First-principles data

At the PET-MAD-S 1.6 (machine-learned potential) level, magnesium dicarbide (MgC2) (P4_2/mnm) (+0.75% biaxial strain in the (110) plane) shows an energy relative to the unstrained cell of 0.906 meV/atom and a mean in-plane stress, positive in tension of 1.467 GPa.
At the mBEEF level, AlCuSSe (Cc) (P1 order with 67% unlike pairs) (remark: doubtful: it includes the strain energy of another functional's geometry) shows an energy relative to the I212121 order of -2.900 meV/atom.